r²SCAN gives the 119Sn Mössbauer spectrum of Y2ScSn2 [P4/mbm] a tin isomer shift referenced to SnO2 or CaSnO3 of 1.79 mm/s, a quadrupole splitting (QS) at the Sn site of -1.23 mm/s, an EFG Vzz (Sn) of 14.8 ×10²¹ V/m² and an EFG asymmetry (Sn) of 0.01.
r²SCAN gives the 119Sn Mössbauer spectrum of SrNi2Sn2 [Fddd] a tin isomer shift referenced to SnO2 or CaSnO3 of 1.88 mm/s, a quadrupole splitting (QS) at the Sn site of -1.82 mm/s, an EFG Vzz (Sn) of 21.7 ×10²¹ V/m² and an EFG asymmetry (Sn) of 0.28.